DFT results

We ran HSE06 on monoclinic Ca2AlBiO6(010) (space group P21/c, No. 14) (slab thickness = 8.4 Å) and found that its avg. NN distance rNN is 1.976 Å, its height difference between the highest and lowest nuclei in the film is 7.708 Å and its shortest nearest-neighbor distance is 1.755 Å.

When cubic HfIrSn(110) (space group F-43m, No. 216) (slab thickness = 6.7 Å) is calculated with r²SCAN, the avg. NN distance rNN is 2.643 Å, the height difference between the highest and lowest nuclei in the film is 4.800 Å and the shortest nearest-neighbor distance is 2.573 Å.

We ran r²SCAN on rhombohedral B2PSb(11-20) (space group R3m, No. 160) (slab thickness = 8.6 Å) and found that its avg. NN distance rNN is 2.010 Å, its height difference between the highest and lowest nuclei in the film is 7.762 Å and its shortest nearest-neighbor distance is 1.895 Å.

We ran HSE06 on tetragonal calcium molybdenum oxide(110) (space group I41/amd, No. 141) (slab thickness = 7.8 Å) and found that its avg. NN distance rNN is 1.850 Å, its height difference between the highest and lowest nuclei in the film is 7.205 Å and its shortest nearest-neighbor distance is 1.746 Å.

When monoclinic TaPt3Ni(110) (space group C2/c, No. 15) (slab thickness = 8.5 Å) is calculated with r²SCAN, the avg. NN distance rNN is 2.589 Å, the height difference between the highest and lowest nuclei in the film is 7.859 Å and the shortest nearest-neighbor distance is 2.557 Å.

When the (110) surface of Sr4RhAg (space group C2/c) (14.3 Å film) is calculated with r²SCAN, the avg. NN distance rNN is 3.123 Å, the height difference between the highest and lowest nuclei in the film is 12.31 Å and the shortest nearest-neighbor distance is 3.001 Å.

We ran r²SCAN on trigonal dihafnium nitride(11-20) (space group P-3m1, No. 164) (slab thickness = 14.4 Å) and found that its avg. NN distance rNN is 2.195 Å, its height difference between the highest and lowest nuclei in the film is 12.81 Å and its shortest nearest-neighbor distance is 2.066 Å.

When a (001) thin film of CaGaAl2 (slab thickness of about 11 Å, indexed in the ordered cell, Al atoms nearest the surface replaced with Sn) is calculated with PBEsol, the avg. NN distance rNN is 2.696 Å, the geometric thickness (center to center of the outermost atoms) is 10.62 Å and the substituent–host nearest-neighbor distance in the film is 2.773 Å.

We ran r²SCAN on rhombohedral TiSiC2(11-20) (space group R3m, No. 160) (slab thickness = 6.3 Å) and found that its avg. NN distance rNN is 1.875 Å, its height difference between the highest and lowest nuclei in the film is 4.724 Å and its shortest nearest-neighbor distance is 1.775 Å.

We ran HSE06 on orthorhombic Mg3S2Se(100) (space group Immm, No. 71) (slab thickness = 5.6 Å) and found that its avg. NN distance rNN is 2.546 Å, its height difference between the highest and lowest nuclei in the film is 3.938 Å and its shortest nearest-neighbor distance is 2.482 Å.

When a (100) film of LaPtAuSi2 (about 11 Å thick (on the ordered crystal's own axes), with Zn for the outermost Au) is calculated with PBEsol, the avg. NN distance rNN is 2.590 Å, the geometric thickness (center to center of the outermost atoms) is 8.795 Å and the substituent–host nearest-neighbor distance in the film is 2.496 Å.

We ran PBEsol on a (0001) thin film of Mg2Sc3Pd4 (slab thickness of about 9 Å, indexed in the ordered cell, Sc atoms nearest the surface replaced with Zr) and found that its avg. NN distance rNN is 2.689 Å, its geometric thickness (center to center of the outermost atoms) is 7.155 Å and its substituent–host nearest-neighbor distance in the film is 2.599 Å.

We ran HSE06 on monoclinic Ca2LaTaO6(010) (space group C2/m, No. 12) (slab thickness = 8.8 Å) and found that its avg. NN distance rNN is 2.076 Å.

When tetragonal NbSn2(101) (space group I4/mcm, No. 140) (slab thickness = 6.5 Å) is calculated with r²SCAN, the avg. NN distance rNN is 2.818 Å, the height difference between the highest and lowest nuclei in the film is 5.057 Å and the shortest nearest-neighbor distance is 2.805 Å.

We ran r²SCAN on the (101) surface of LaCoSb2 (space group P4/nmm) (4.0 Å film) and found that its avg. NN distance rNN is 2.673 Å, its height difference between the highest and lowest nuclei in the film is 3.641 Å and its shortest nearest-neighbor distance is 2.495 Å.

When orthorhombic GaAl2PSb2(100) (space group Imm2, No. 44) (slab thickness = 8.4 Å) is calculated with HSE06, the avg. NN distance rNN is 2.450 Å, the height difference between the highest and lowest nuclei in the film is 7.012 Å and the shortest nearest-neighbor distance is 2.317 Å.

When a (001) thin film of Co3PtNi2 (ca. 10 Å thick, outermost cobalt exchanged for iron) is calculated with PBEsol, the avg. NN distance rNN is 2.477 Å, the geometric thickness (center to center of the outermost atoms) is 8.829 Å and the substituent–host nearest-neighbor distance in the film is 2.512 Å.

We ran r²SCAN on tetragonal SrLa4Se5(110) (space group I4/mmm, No. 139) (slab thickness = 12.1 Å) and found that its avg. NN distance rNN is 3.009 Å, its height difference between the highest and lowest nuclei in the film is 9.617 Å and its shortest nearest-neighbor distance is 2.934 Å.

We ran PBEsol on a (11-20) thin film of SrAl (ca. 9 Å thick, outermost aluminum exchanged for indium) and found that its avg. NN distance rNN is 2.995 Å, its geometric thickness (center to center of the outermost atoms) is 7.254 Å and its substituent–host nearest-neighbor distance in the film is 2.787 Å.

When the (010) surface of CuSbTe (space group Pnma) (8.6 Å film) is calculated with PBEsol, the avg. NN distance rNN is 2.538 Å, the height difference between the highest and lowest nuclei in the film is 6.699 Å and the shortest nearest-neighbor distance is 2.512 Å.

When the (100) surface of YBiV2O8 (space group I-4m2) (10.8 Å film) is calculated with HSE06, the avg. NN distance rNN is 1.793 Å, the height difference between the highest and lowest nuclei in the film is 9.742 Å and the shortest nearest-neighbor distance is 1.640 Å.

We ran HSE06 on the (10-11) surface of CaO (space group P63/mmc) (8.3 Å film) and found that its avg. NN distance rNN is 2.210 Å, its height difference between the highest and lowest nuclei in the film is 7.197 Å and its shortest nearest-neighbor distance is 2.144 Å.

When monoclinic ThZrTiO6(010) (space group Cm, No. 8) (slab thickness = 5.8 Å) is calculated with HSE06, the avg. NN distance rNN is 1.941 Å, the height difference between the highest and lowest nuclei in the film is 5.018 Å and the shortest nearest-neighbor distance is 1.669 Å.

When monoclinic Pd2Au2Ag3(100) (space group C2/m, No. 12) (slab thickness = 8.8 Å) is calculated with r²SCAN, the avg. NN distance rNN is 2.756 Å, the height difference between the highest and lowest nuclei in the film is 7.837 Å and the shortest nearest-neighbor distance is 2.688 Å.

We ran r²SCAN on tetragonal BaAuSn3(100) (space group I4mm, No. 107) (slab thickness = 7.5 Å) and found that its avg. NN distance rNN is 2.927 Å, its height difference between the highest and lowest nuclei in the film is 5.241 Å and its shortest nearest-neighbor distance is 2.667 Å.

We ran r²SCAN on cubic ScPtAgZn(110) (space group F-43m, No. 216) (slab thickness = 11.3 Å) and found that its avg. NN distance rNN is 2.641 Å, its height difference between the highest and lowest nuclei in the film is 10.66 Å and its shortest nearest-neighbor distance is 2.559 Å.

When monoclinic MgLa2Pt2Al3(010) (space group Cm, No. 8) (slab thickness = 4.3 Å) is calculated with r²SCAN, the avg. NN distance rNN is 2.634 Å, the height difference between the highest and lowest nuclei in the film is 2.732 Å and the shortest nearest-neighbor distance is 2.503 Å.

When a 2D form of rhombohedral Zr3TaS8 (space group R-3m, No. 166) (1L) is calculated with r2SCAN+D3(BJ), the avg. NN distance rNN is 2.508 Å, the geometric thickness (center to center of the outermost atoms) is 2.972 Å and the cell length a is 7.187 Å.

When the (11-20) surface of InAlPSb (space group P3m1) (10.6 Å film) is calculated with HSE06, the avg. NN distance rNN is 2.515 Å, the height difference between the highest and lowest nuclei in the film is 9.768 Å and the shortest nearest-neighbor distance is 2.292 Å.

We ran r²SCAN on the (100) surface of Mo2RhNi (space group I4/mmm) (5.6 Å film) and found that its avg. NN distance rNN is 2.591 Å, its height difference between the highest and lowest nuclei in the film is 3.628 Å and its shortest nearest-neighbor distance is 2.552 Å.

When a sheet of α-ZrNCl (space group Pmmn) (1 layer) is calculated with r2SCAN+D3(BJ), the avg. NN distance rNN is 2.298 Å, the geometric thickness (center to center of the outermost atoms) is 5.655 Å, the cell length a is 3.533 Å and the lattice constant b is 4.115 Å.

When orthorhombic Cs2PdSb2(010) (space group Cmcm, No. 63) (slab thickness = 22.6 Å) is calculated with HSE06, the avg. NN distance rNN is 3.076 Å, the height difference between the highest and lowest nuclei in the film is 21.20 Å and the shortest nearest-neighbor distance is 2.670 Å.